Computed values

When a (010)-oriented surface of HfCoSi (hafnium cobalt silicide) (Pnma) (9.5 Å thick film) is calculated with PET-OMat-S (machine-learned potential), the surface energy is 2.36 J/m². We ran HSE12s on a (100)-oriented surface of Y$_{4}$BiTe$_{3}$ (yttrium bismuth telluride) (I4/mmm) (9.2 Å thick film) (remark: doubtful: it includes the strain energy of another functional's geometry) and found that its surface energy is 0.41 J/m². When a (110)-oriented surface of La$_{5}$Ag$_{4}$Sn intermetallic (P4/mmm) (10.5 Å thick film) is calculated with HSE06 (remark: doubtful: it includes the strain energy of another functional's geometry), the surface energy is 0.75 J/m². We ran PET-OMAD-S (machine-learned potential) on a (001)-oriented surface of IrAl$_{3}$ intermetallic (Cmcm) (16.9 Å thick film) and found that its surface energy is 1.91 J/m². We ran PBEsol on the (11-20) surface of CaSnN2 (R-3m) (13.2 Å film) and found that its surface energy is 1.78 J/m². We ran r2SCAN on a (010)-oriented surface of SrCuZn$_{2}$Ga intermetallic (Imm2) (8.5 Å thick film) and found that its surface energy is 0.96 J/m². We ran r2SCAN+SOC on a (010)-oriented surface of Na$_{2}$PtTe$_{2}$ (sodium platinum telluride) (Cmc2$_{1}$) (11.4 Å thick film) (remark: doubtful: it includes the strain energy of another functional's geometry) and found that its surface energy is 0.40 J/m². We ran WC on the (100) surface of ε1-Cu3Ge (Pmmn) (10.4 Å film) (remark: doubtful: it includes the strain energy of another functional's geometry) and found that its surface energy is 1.17 J/m². When the (10-10) surface of Y4AuCu2Zn (R-3m) (7.1 Å film) is calculated with BLYP (remark: doubtful: it includes the strain energy of another functional's geometry), the surface energy is 1.05 J/m². We ran PET-MAD-S 1.6 (machine-learned potential) on a (100)-oriented surface of C$_{4}$Hf$_{5}$N (C2/m) (18.7 Å thick film) and found that its surface energy is 4.27 J/m². We ran N12-SX on the (100) surface of CsHSe (P21/m) (9.5 Å film) (remark: doubtful: it includes the strain energy of another functional's geometry) and found that its surface energy is 0.14 J/m². When the (100) surface of RbBa2TaO5 (Immm) (6.1 Å film) is calculated with MACE-MPA-0+D3(BJ) (machine-learned potential), the surface energy is 0.88 J/m². We ran HSE06 on a (100)-oriented surface of Ba$_{8}$La intermetallic (I4/mmm) (12.6 Å thick film) (remark: doubtful: it includes the strain energy of another functional's geometry) and found that its surface energy is 0.37 J/m². We ran PBEsol on a (11-20)-oriented surface of La$_{2}$PtSe (lanthanum platinum selenide) (P6$_{3}$/mmc) (10.3 Å thick film) and found that its surface energy is 0.99 J/m². When a (001)-oriented surface of AgInBi intermetallic (Immm) (11.7 Å thick film) is calculated with HSE06 (remark: doubtful: it includes the strain energy of another functional's geometry), the surface energy is 0.61 J/m². When a (11-20)-oriented surface of Sc$_{2}$SeTe (P-6m2) (5.8 Å thick film) is calculated with HSE06 (remark: doubtful: it includes the strain energy of another functional's geometry), the surface energy is 0.79 J/m².